Simulation summary

an isolated pair of neutral Ne and Pt atoms, lowest electronic state found, head-on collision, by centre-of-mass energy by scalar-relativistic PBE0 (remark: not checked against measurements; lacks spin-orbit coupling, which matters here) → minimum internuclear distance at a collision energy of 1 eV 2.037 Å, minimum internuclear distance at a collision energy of 3 eV 1.709 Å, minimum internuclear distance at a collision energy of 10 eV 1.441 Å, minimum internuclear distance at a collision energy of 30 eV 1.218 Å, minimum internuclear distance at a collision energy of 100 eV 0.969 Å
strontium–cadmium neutral-atom pair in isolation, lowest electronic state found, head-on collision, by centre-of-mass energy by scalar-relativistic CCSD(T) (remark: not checked against measurements; less sure, as one determinant describes the pair poorly) → minimum internuclear distance at a collision energy of 30 eV 1.514 Å